When Br$_6$F$_3$La$_2$Y in #12 is calculated with rVV10, the arithmetic mean of the Voigt and Reuss shear moduli is 12.43 GPa, the isotropic Young's modulus in the Voigt–Reuss–Hill (VRH) scheme is 31.50 GPa, the maximum zone-centre phonon frequency ω$_{max}$ of the modelled cell is 452.9 cm^-1 and the ν$_H$ is 0.267.
We ran r2SCAN on O$_7$Sc$_2$Ti$_2$ in #12 and found that its arithmetic mean of the Voigt and Reuss shear moduli is 51.98 GPa, its isotropic Young's modulus in the Voigt–Reuss–Hill (VRH) scheme is 139.5 GPa, its maximum zone-centre phonon frequency ω$_{max}$ of the modelled cell is 885.2 cm^-1, its ν$_H$ is 0.342, its longitudinal wave speed c$_L$ in a polycrystal is 7.963 km s⁻¹ and its speed of sound (shear waves, polycrystal) is 3.905 km s⁻¹.
When Ba2HfPtO6 in Fm-3m is calculated with PBEsol, the arithmetic mean of the Voigt and Reuss shear moduli is 98.94 GPa, the isotropic Young's modulus in the Voigt–Reuss–Hill (VRH) scheme is 250.7 GPa, the maximum zone-centre phonon frequency ω$_{max}$ of the modelled cell is 789.3 cm^-1, the ν$_H$ is 0.267, the longitudinal wave speed c$_L$ in a polycrystal is 5.824 km s⁻¹ and the speed of sound (shear waves, polycrystal) is 3.284 km s⁻¹.
When Ta3Cr2MoCo3Pt3 in P-1 is calculated with PET-OMat-S (machine-learned potential), the arithmetic mean of the Voigt and Reuss shear moduli is 106.2 GPa, the isotropic Young's modulus in the Voigt–Reuss–Hill (VRH) scheme is 273.5 GPa, the maximum zone-centre phonon frequency ω$_{max}$ of the modelled cell is 255.3 cm^-1, the mixing enthalpy with respect to Pmmm TaMoCoPt and Pmmm TaCrCoPt is 8.612 meV atom⁻¹, the ν$_H$ is 0.287 and the longitudinal wave speed c$_L$ in a polycrystal is 4.920 km s⁻¹.
We ran rVV10 on BrIIn$_2$S$_2$ in #25 and found that its arithmetic mean of the Voigt and Reuss shear moduli is 15.71 GPa, its isotropic Young's modulus in the Voigt–Reuss–Hill (VRH) scheme is 39.03 GPa and its ν$_H$ is 0.242.
When InMg$_2$NaSSe$_3$ in #8 is calculated with PET-OMAD-S (machine-learned potential), the arithmetic mean of the Voigt and Reuss shear moduli is 11.10 GPa, the isotropic Young's modulus in the Voigt–Reuss–Hill (VRH) scheme is 30.46 GPa, the maximum zone-centre phonon frequency ω$_{max}$ of the modelled cell is 317.2 cm^-1, the mixing enthalpy with respect to I$\bar{4}$2m NaMg$_2$InSe$_4$ and I$\bar{4}$2m NaMg$_2$InS$_4$ is 1.447 meV atom⁻¹, the ν$_H$ is 0.373 and the longitudinal wave speed c$_L$ in a polycrystal is 3.961 km s⁻¹.
We ran PET-OMAD-S (machine-learned potential) on GaIn$_3$Se$_2$Y$_4$ in #6 and found that its arithmetic mean of the Voigt and Reuss shear moduli is 41.15 GPa, its isotropic Young's modulus in the Voigt–Reuss–Hill (VRH) scheme is 102.7 GPa, its maximum zone-centre phonon frequency ω$_{max}$ of the modelled cell is 231.6 cm^-1, its mixing enthalpy with respect to R$\bar{3}$m Y$_2$Ga$_2$Se and R$\bar{3}$m Y$_2$In$_2$Se is 9.394 meV atom⁻¹, its ν$_H$ is 0.247 and its longitudinal wave speed c$_L$ in a polycrystal is 4.372 km s⁻¹.
When Hg$_2$MgN$_4$W in #121 is calculated with PBEsol (remark: doubtful: two programs disagree under PBEsol), the arithmetic mean of the Voigt and Reuss shear moduli is 24.34 GPa, the isotropic Young's modulus in the Voigt–Reuss–Hill (VRH) scheme is 68.55 GPa, the ν$_H$ is 0.408, the longitudinal wave speed c$_L$ in a polycrystal is 4.090 km s⁻¹, the speed of sound (shear waves, polycrystal) is 1.612 km s⁻¹ and the Debye temperature Θ$_D$ from the average sound velocity is 221.8 K.
When In$_2$N$_4$ScY in #12 is calculated with PET-OMat-S (machine-learned potential), the arithmetic mean of the Voigt and Reuss shear moduli is 82.38 GPa, the isotropic Young's modulus in the Voigt–Reuss–Hill (VRH) scheme is 210.9 GPa, the ν$_H$ is 0.280, the longitudinal wave speed c$_L$ in a polycrystal is 6.363 km s⁻¹, the speed of sound (shear waves, polycrystal) is 3.518 km s⁻¹ and the Debye temperature Θ$_D$ from the average sound velocity is 495.2 K.
When CdMgTe$_4$Zn$_2$ in #160 is calculated with PET-MAD-S 1.6 (machine-learned potential), the arithmetic mean of the Voigt and Reuss shear moduli is 17.77 GPa, the isotropic Young's modulus in the Voigt–Reuss–Hill (VRH) scheme is 46.56 GPa, the elastic stiffness constant C$_{11}$ is 68.16 GPa, the elastic stiffness constant C$_{12}$ is 27.97 GPa, the elastic stiffness constant C$_{13}$ is 24.58 GPa and the elastic stiffness constant C$_{33}$ is 78.23 GPa.
We ran PBEsol on As$_2$Be$_2$Mg in #164 and found that its arithmetic mean of the Voigt and Reuss shear moduli is 47.47 GPa, its isotropic Young's modulus in the Voigt–Reuss–Hill (VRH) scheme is 119.0 GPa, its elastic stiffness constant C$_{11}$ is 171.9 GPa, its elastic stiffness constant C$_{12}$ is 43.61 GPa and its elastic stiffness constant C$_{13}$ is 34.40 GPa.
When Cd$_6$S$_3$Se$_2$Te in #156 is calculated with MACE-MPA-0 (machine-learned potential), the arithmetic mean of the Voigt and Reuss shear moduli is 13.59 GPa, the isotropic Young's modulus in the Voigt–Reuss–Hill (VRH) scheme is 36.80 GPa, the elastic stiffness constant C$_{11}$ is 59.48 GPa, the elastic stiffness constant C$_{12}$ is 34.87 GPa, the elastic stiffness constant C$_{13}$ is 29.01 GPa and the elastic stiffness constant C$_{33}$ is 73.59 GPa.